Simulation summary

r²SCAN predicts that an O atom (bonded to 3 Ga; 3.56 Å from the defect) at an O vacancy holding one H (charge +1; as H on metal; the missing O was bonded to 3 Ga; nearest metals Ga at 1.8 Å, Ga at 2.1 Å, Ga at 2.9 Å, Ga at 3.1 Å and Ga at 3.7 Å) in amorphous Ga-Zn oxide (Ga:Zn = 5:1) (remark: not checked against measurements; a learned potential made the glass; includes a lasting rearrangement of the glass; without the cell's charged background, about 0.2 eV higher per unit of positive charge; with the core hole its sign may differ) has an O 1s binding energy shift in the initial-state approximation, relative to the O mean in the pristine film of 0.19 eV and an O 1s BE shift (initial state only, same atom, defective minus pristine) of -0.21 eV. r2SCAN + Boltzmann transport with a constant mean free path predicts that YPtGe2 in Immm, #71 (r2SCAN structure, axes a < b < c) (remark: this method missed its lab check; so anisotropic that a polycrystal's value can lie far from the mean) has a Hall carrier concentration n_H at 295 K (from the magnitude of the mean R_H) of 1.63 ×10²² cm⁻³ and a Hall mobility per nanometre of carrier mean free path (T = 295 K) of 1.52 cm2/V·s. r2SCAN on HSE06 geometries gives the Si–Ca complex (Si_Al–Ca_Al) in corundum (Al2O3) (charge +2, spin 1, about C1 symmetry, nucleus: O with 3 Al at 1.86 to 1.93 Å and 1 Ca at 2.14 Å, 2.15 Å from the atom with the most spin) an e²qQ/h for ¹⁷O of -5.18 MHz and a spin-up minus spin-down electron count in the atom's Voronoi cell of 0.365 electrons. HSE06 on r2SCAN geometries predicts that an In atom (bonded to 6 O; 3.72 Å from the defect) at an O vacancy holding one H (charge +1; as H on metal; the missing O was bonded to 2 In and 1 Ga; nearest metals Ga at 1.9 Å, In at 2.1 Å, In at 2.7 Å, In at 3.3 Å and In at 3.5 Å) in amorphous In-Ga oxide (In:Ga = 2:1) (remark: such values missed their lab check, which had only other elements; a learned potential made the glass) has a ¹¹⁵In C_Q of 429 MHz. HSE06 on r2SCAN geometries gives an O atom (bonded to 4 In; 2.94 Å from the defect) at interstitial H (charge -1; as H on metal; nearest metals In at 1.8 Å, In at 1.9 Å, In at 2.1 Å, Zn at 3.1 Å and In at 3.4 Å) in amorphous In-Zn mixed oxide with a molar In-to-Zn ratio of 5:1 (remark: such values missed their lab check; a learned potential made the glass; the structure isn't a minimum in HSE06; usually not the lowest form at this charge; the sign means little, as η is near 1) a NQCC C_Q for ¹⁷O of -2.62 MHz. BEEF-vdW on rescaled rev-vdW-DF2 geometries gives a substitutional Nb atom in the top layer of Ru(10-11) (remark: the same calculation in rev-vdW-DF2 missed its lab check on pure metals) a formation energy of substitutional Nb on the Ru site (referenced to the elemental solids) of -0.82 eV and an energy of segregation from the corresponding site 4.4 Å deep to this site (negative if favorable) of -0.19 eV. optB86b-vdW on r2SCAN geometries gives In diffusion by exchange with a vacancy in Ni2Si in Pnma, #62 (on Ni's site, paired with a vacancy of Ni, axes b < a < c, rich limits set by the pure elements or spontaneous vacancies, ignoring other compounds) (remark: the same calculation in r2SCAN missed its lab check; diffusion in real samples may be far faster) an E_a for diffusion, equilibrium c_v, Ni-rich of 2.14 eV and an E_a for diffusion, equilibrium c_v, Si-rich of 1.33 eV. r²SCAN predicts that a Zn atom (with a share of the trapped electrons; neighbours O at 1.97, 2.00 and 2.07 Å; nearest metal Zn at 2.51 Å; 1.81 Å from the defect) at an O vacancy (charge 0; the missing O was bonded to 4 Zn; nearest metals Zn at 1.6 Å, Zn at 1.8 Å, Zn at 1.8 Å, Zn at 2.2 Å and Zn at 2.7 Å) in amorphous In-Zn mixed oxide with a molar In-to-Zn ratio of 1:5 (remark: such values missed their lab check; a learned potential made the glass; it may ionize in a larger cell) has a ⁶⁷Zn quadrupole coupling constant (C_Q) of 10.0 MHz and a η (EFG) of 0.56. ωB97X-D3(BJ) predicts that gas-phase protolytic ligand exchange between PtF6 and (CH3)3CNH2 forming Pt((CH3)3CNH)F5 and HF has a S(TS) − S(separated reactants) at 298 K and 1 bar on the triplet path of -137.2 J/(mol K) and a zero-point vibrational energy (ZPVE) contribution to the enthalpy of activation from the isolated reactants on the triplet surface of -6.7 kJ/mol. ωB97M-V/SMD//B3LYP-D4 gives the Hf–O bond-breaking reaction with two HF in aqueous etching of HfO2, modeled by the Hf(OH)3-OHf(OH)3 cluster (3 further explicit waters, etchant at 1 mol/L, its parts already together, a path on which the metal first binds the new group) (remark: this method missed its lab check; includes the metal's uptake of water; the metal may hold too few waters; forms with a further bridge, which can be much lower, were left out) an E_el(TS2, Hf–F forming) − E_el(separated reactants) of -224.3 kJ/mol. DD-RSH-CAM predicts that a substitutional Y impurity at the Zn site (Y_Zn) in ZnTe has an Y off-site displacement, q = -1 of 0.28 Å. LDA predicts that a rock-salt MgO supercell with 4 of its 16 Mg atoms replaced by Be (one quasi-random cell, (001) film clamped to the lattice of NbN, space group P1, pseudocubic axes a ≤ b, single domain at 0 K and fixed strain) (remark: not checked against measurements; the rock-salt cell is far from its ideal form; the film keeps a shear from its dopants' order; r2SCAN+rVV10 missed a lab check of how strain shifts anatase's soft mode; r2SCAN+rVV10 misses the rise in permittivity seen in real (Be,Mg)O films) has an induced OOP polarization at 1 MV/cm (dielectrically softer sense) of 0.61 μC/cm² and a dielectric energy storage density under 1 MV/cm perpendicular to the film for the softer field sign of 0.31 J/cm³. r²SCAN gives an O atom (bonded to 2 In and 1 Zn; to 3 In and 1 Zn without the defect; 2.09 Å from the defect) at an O vacancy (charge +2; the missing O was bonded to 3 In and 1 Zn; nearest metals Zn at 2.1 Å, In at 2.2 Å, In at 2.4 Å, In at 2.6 Å and In at 3.5 Å) in amorphous In-Ga-Zn oxide (In:Ga:Zn = 2:1:3) (remark: not checked against measurements; a learned potential made the glass; includes a lasting rearrangement of the glass; without the cell's charged background, about 0.2 eV higher per unit of positive charge; with the core hole its sign may differ) an O 1s binding energy shift in the initial-state approximation, relative to the O mean in the pristine film of 0.22 eV and an O 1s BE shift (initial state only, same atom, defective minus pristine) of 0.03 eV. DLPNO-CCSD(T)/CBS//B3LYP-D4 plus ωB97M-V/SMD solvation gives HF-induced Si–Si bond scission in the silicon model cluster Si(SiH3)(OH)2–SiH3 in the aqueous phase (4 further explicit waters, etchant at 1 mol/L, associative path) (remark: this method missed its lab check) a Gibbs free energy of activation ΔG‡ at 25 °C for the greatest climb from the reactants or any previously reached minimum of 80.8 kJ/mol and a common logarithm of the transition-state theory (TST) rate per bond per second in 1 molar etchant at 25 °C of -1.4. r²SCAN predicts that AlAs in F-43m, #216 (in uniaxial strain normal to (111), lateral lattice held) has a tensile stress (true) at 16.5% extension of 14.7 GPa, a tensile stress (true) at 18% extension of 14.6 GPa and a tensile stress (true) at 21% extension of 13.3 GPa. PBEsol on HSE06 geometries predicts that a substitutional Co impurity at the Y site (Co_Y) in cubic Y2O3 in Ia-3, #206 (charge +2, spin 3, on the Y site with 6 O at a mean 2.28 Å, about C1 symmetry, nucleus: Y with 6 O at 2.20 to 2.45 Å, 3.81 Å from the atom with the most spin) (remark: hardly checked against measurements for such a metal; a lower, rearranged state exists; the isotropic part lacks core polarization) has a ⁸⁹Y isotropic hyperfine coupling constant of 0.77 MHz and an A_dip(⁸⁹Y) (A∥ = A_iso + 2A_dip) of -0.25 MHz. DD-r2SCAN predicts that Cd on Ga's site next to a vacancy of P in zinc-blende GaP in F-43m (in its lowest form at each charge) (remark: not checked against measurements) has a lowest principal value of the force dipole tensor at defect charge q = 0 (positive when it dilates the crystal) of -9.6 eV, an intermediate principal elastic dipole component, charge 0 (sign convention: positive = expansive) of -3.3 eV and a highest principal component of the elastic dipole tensor, P_max (charge state 0, positive for expansion of the host) of -3.3 eV. HSE gives an O vacancy with added 2 H near the interface of amorphous Al2O3 on ZnO(11-20) (0.5 Å into the amorphous Al2O3 from interface 1) (remark: one site in one model) a net spin moment, q = +1 of 1 Bohr magnetons and a maximum Hirshfeld spin moment on a single atom (H), charge state +1 of 0.36 Bohr magnetons. HSE06 on r2SCAN geometries gives a Ga atom (bonded to 4 O; to 5 O without the defect; 2.26 Å from the defect) at an O vacancy (charge 0; the missing O was bonded to 1 In and 2 Ga; nearest metals Ga at 1.5 Å, In at 1.8 Å, Ga at 2.3 Å, Ga at 3.2 Å and Ga at 3.4 Å) in amorphous In-Ga mixed oxide with a molar In-to-Ga ratio of 1:5 (remark: such values missed their lab check; a learned potential made the glass) a NQCC C_Q for Ga-71 of 23.4 MHz. a mean-field microkinetic model on optB88-vdW//rev-vdW-DF2 (worse than guessing on published processes) predicts that thermal ALD of Mo5Si3 on Si-terminated Mo5Si3(110) from MoF5, then Si2Cl6, then H2 (doses: 10 Pa for 2 s then 100 Pa for 10 s then 100 Pa for 10 s, with 5 s purges) (remark: this model missed its lab check; growth from the precursor alone may be false; saturation is unsure, as dense layers rebuild the surface; no growth of Mo5Si3; that may be false, as this functional puts deposition too far uphill; a gap in growth may be false, as a full layer can jam in the model) has a net growth per cycle (GPC) of Mo at 300 °C of 0.00 atoms/nm² and a net growth per cycle (GPC) of Si at 300 °C of 0.00 atoms/nm². binary-encounter-Bethe (BEB) theory on G0W0 levels//ωB97X-D3(BJ) gives gaseous S(OH) (name: hydroxosulfur) (remark: not checked against measurements) a total electron-impact ionization cross section at 10 eV of 0.0297 Å², a total electron-impact ionization cross section at 12 eV of 0.436 Å², a total electron-impact ionization cross section at 15 eV of 1.07 Å², a total electron-impact ionization cross section at 20 eV of 2.25 Å², a total electron-impact ionization cross section at 30 eV of 3.95 Å² and a total electron-impact ionization cross section at 50 eV of 5.34 Å². r2SCAN+rVV10 gives a Zn adatom on bare TaC(100) (unreacted with the surface) (remark: this method missed its lab check) an energy gain on adsorption of an isolated atom, E(slab) + E(free atom) − E(adatom/slab) of 0.70 eV. HSE06 ΔSCF on r2SCAN geometries gives a Zn atom (neighbours O at 1.94, 1.96, 2.01, 2.14 and 2.23 Å; nearest metal Ga at 2.75 Å) in In-Ga-Zn oxide (amorphous, 1:4:1 metal atomic ratio) (defect-free, quenched sample 6) (remark: not checked against measurements; a learned potential made the glass) a Zn 2p binding energy relative to the average for zinc in the defect-free film of -0.09 eV. rev-vdW-DF2 gives an ordered monolayer of the phosphonic acid C12H24F3O3P (R-PO(OH)2 → RPO3H* + ½ H2, R = 12,12,12-trifluorododecyl) on uncoated TiN(100) substrate (3.74 molecules per nm², 1 per cell) (remark: not checked against measurements) a SAM formation energy per molecule vs the unfunctionalized surface and gas-phase precursor (negative if exothermic) of -3.93 eV, a SAM formation energy per area vs the unfunctionalized surface and gas-phase precursor (favorable when negative) of -14.7 eV/nm² and a bare-surface work function Φ_0 of 3.20 eV. r2SCAN+rVV10 with HSE06 band edges predicts that a substitutional Ge impurity at the Mg site (Ge_Mg) in ordered Mg0.5Zn0.5Se in P-4m2, #115 (an ordered alloy, with the pure elements as reservoirs) (remark: not checked against measurements) has a defect formation energy at mid-gap of 3.43 eV and a stable charge state q at midgap E_F of 1 e. BEEF-vdW on rescaled rev-vdW-DF2 geometries gives Pd in place of one Ir atom 4.6 Å below the stepped Ir(211) surface (remark: the same calculation in rev-vdW-DF2 missed its lab check on pure metals) a formation energy of substitutional Pd on the Ir site (referenced to the elemental solids) of 0.51 eV. r2SCAN+rVV10 gives the reaction Si2H6(g) → SiH3* + SiH3* (dissociative adsorption; SiH3 goes to the N atom and SiH3 to the Ga atom) at two bonded surface atoms (bare Ga and bare N) on pristine GaN(11-20) (1.14 nm² cell) (remark: its k-points omit Γ, so the gap may be too wide) an ε_HOMO of the starting slab relative to the vacuum level of -6.22 eV, a slab LUMO energy relative to vacuum before the reaction step of -3.12 eV, a post-reaction HOMO level of the slab relative to E_vac (any gaseous by-product removed) of -5.69 eV and a lowest unoccupied orbital energy of the slab on the vacuum scale after the step, once any gaseous product has left of -3.05 eV. B3LYP-D4/C-PCM with no outer waters predicts that [Ru(C3H4N2)2(OH)(H2O)3]²⁺ in aqueous solution (octahedral, doublet, ligand bound by 2 ring N, protonated at ring N ×2; ligand, in any protonation state: pyrazole) has a shortest bond length from Ru to the ligand's ring N of 2.010 Å, a longest bond length from Ru to the ligand's ring N of 2.036 Å, a Ru–O(hydroxide) bond distance of 1.928 Å, a distance from Ru to the nearest coordinated water oxygen of 2.117 Å and a longest Ru–OH2 bond length of 2.150 Å. r²SCAN predicts that an O atom (bonded to 3 In and 1 Ga; 2.95 Å from the defect) at an O vacancy holding one H (charge -1; as H on metal; the missing O was bonded to 2 In and 1 Ga; nearest metals Ga at 1.7 Å, In at 1.8 Å, In at 2.2 Å, Ga at 3.1 Å and Ga at 3.4 Å) in amorphous In-Ga-Zn oxide (In:Ga:Zn = 3:2:1) (remark: such values missed their lab check; a learned potential made the glass; it may ionize in a larger cell; metals trap two of the electrons, and in HSE06 such forms are almost never as stable as charge +1) has a NQCC C_Q for ¹⁷O of 3.51 MHz and a η (EFG) of 0.34. ωB97M-V//ωB97X-D3(BJ) gives gaseous Ga(NH2)(NHtBu)2 (name: amidobis(tert-butylamido)gallium) (remark: not checked against measurements; the ion is at best metastable) an adiabatic electron affinity (AEA) of -0.11 eV and an E(neutral) − E(anion) at the anion's equilibrium geometry of 1.06 eV. harmonic transition-state theory on RPBE//rev-vdW-DF2 predicts that WOI3(a) → WI3(a) + O(a) on the W(110) facet (remark: a bond is so stretched that an adsorbate may be little more than its pieces; further bonds break past the saddle) has a log10 k_b (s⁻¹ per site, unit coverages) at 300 °C of 1.2. r²SCAN predicts that an O atom (neighbours Zn at 1.86 Å (which has 2 O), Zn at 1.90 Å (4 O), Zn at 2.05 Å (4 O), Zn at 2.10 Å (4 O); 2.67 Å from the defect) at an O vacancy (charge 0; the missing O was bonded to 1 Ga and 3 Zn; nearest metals Zn at 1.4 Å, Ga at 1.7 Å, Zn at 2.5 Å, Zn at 2.7 Å and Zn at 2.8 Å) in amorphous Ga-Zn mixed oxide with a molar Ga-to-Zn ratio of 1:2 (remark: not checked against measurements; a learned potential made the glass; with the core hole its sign may differ) has an O 1s binding energy shift in the initial-state approximation, relative to the O mean in the pristine film of -0.04 eV and an O 1s BE shift (initial state only, same atom, defective minus pristine) of 0.50 eV.